Simulation summary

rhombohedral Cr2S3 in R-3, No. 148 / DFT-r2SCAN / root-mean-square displacement of Cr along one axis at 298 K 0.073 angstrom / root-mean-square displacement of S along one axis at 298 K 0.076 angstrom
LaVO4 in I4_1/a, No. 88, at 600 K / DFT-r2SCAN / cubic anharmonic force as a percentage of the harmonic force at classical thermal displacements 21 / four-phonon percentage of the total scattering rate of heat-carrying phonons 10 / percentage contribution of tunneling to thermal conductivity 18
cubanite (CuFe2S3) / DFT-r2SCAN / avg. on-site spring constant k of Cu 74 N/m / avg. on-site spring constant k of Fe 161 N/m / avg. on-site spring constant k of S 154 N/m
Cs2AlP3O10 in P2_1/c, No. 14 / DFT-r2SCAN / maximum phonon frequency 1296 cm^-1 / maximum longitudinal phonon frequency at the Gamma point 1296 cm^-1 / mean vibrational frequency 484 cm^-1 / Debye characteristic temperature from the first moment of the phonon spectrum 928 K / max. phononic bandgap width 119 cm^-1 / zero-point vibrational energy (ZPVE) 90.0 meV atom⁻¹